Calculated properties

Formula  Symmetry  System  Method  Result
Al3BNAs3  P1  -  PET-OMat-S (machine-learned potential)  V/N 17.6 Å³ per atom
monoclinic MgCdSeTe(010) surface  Cc, No. 9  4.4 Å film  HSE06  γ_surf 0.26 J/m²
orthorhombic Ti-Cu compound TiCu2(100) surface  Cmcm, No. 63  11.8 Å film  WC  electron work function 4.76 eV
PtCuAl  P-3m1  -  r2SCAN+D3(BJ)-ATM  average DOS within approximately ±0.4 eV of the Fermi level 0.321 states/eV per atom